First-principles data

compound & space group & system & functional & remark & change in the work function from the clean surface's [eV] \\
\hline
Mo & Im-3m & foreign Pb atom on the (110) crystal face, stepped (5 4 -1) surface without reconstruction, 11.5 Å terraces, steps parallel to [1-11], one step-edge Mo replaced by Pb every 8.1 Å along the step & PBEsol & converged only to about 0.04 eV & -0.02 \\
Al & Fm-3m & N adatom on the (111) surface, unreconstructed vicinal (332), close-packed B-type steps (triangular microfacet), terrace width 13.1 Å, one N per 8.5 Å of step length, N in an fcc site at the step, bound to 2 step-edge and 1 terrace Al & PBEsol & converged only to about 0.04 eV & 0.11 \\
Cu & Fm-3m & solute Au on the (111) surface, unreconstructed, with the B step (close-packed, with a triangular microfacet), on the vicinal (332) surface with terraces 11.7 Å wide, one Au per 7.6 Å of step, with Au in place of a step-edge Cu atom & PBEsol & converged only to about 0.04 eV & 0.09 \\